First-principles data

We ran r2SCAN ΔSCF on r2SCAN+rVV10 geometries on a surface W atom (bonded to O and 10 W, and to Cl of the adsorbate; 1.2 Å below the adsorbate-free surface's top heavy atom; one of 2 alike) beside reacted SiMe3Cl (split into C3H9Si (on O) and Cl (on W)) on p(2×1)-O/W(110) (0.5 ML, threefold hollow) (surface coverage 0.88 nm⁻²) (remark: its lab check passed, but had no case like this; other products may be lower) and found that its BE(W 4f7/2) relative to the Fermi edge with single-line experimental calibration is 31.56 eV, its W 4f7/2 binding energy shift relative to the substrate peak is 0.17 eV, its initial-state component of the W 4f7/2 binding energy shift with respect to the substrate line is 0.34 eV and its final-state relaxation term in BE(W 4f7/2) − BE(substrate W 4f7/2) is -0.17 eV.